MgMn2Sb2 [P42/nmc, no. 137] by r2SCAN+rVV10 → largest atomic moment 4.17 μB, magnetisation 0.00 T, lead of parallel spins over the best other order -312.3 meV per magnetic atom
titanium diantimonide (TiSb2) [I4/mcm, no. 140] by r2SCAN → shear modulus 55 GPa, Young's modulus 139 GPa
cesium lithium tungstate (CsLiWO4) [P2/c, no. 13] by HSE06 → calculated least direct gap 5.25 eV
KAuS2 [P4/mbm, no. 127], element: K by PBEsol, harmonic → lowest optical phonon at Γ (negative if imaginary) by PBEsol 22 cm⁻¹, highest phonon at Γ without the LO shift by PBEsol 328 cm⁻¹, lowest phonon among the waves that double the cell (negative if imaginary) by PBEsol 21 cm⁻¹, most imaginary phonon (negative, or 0 if there is none) by PBEsol 0 cm⁻¹, top of the phonon spectrum by PBEsol 357 cm⁻¹, mean phonon frequency by PBEsol 175 cm⁻¹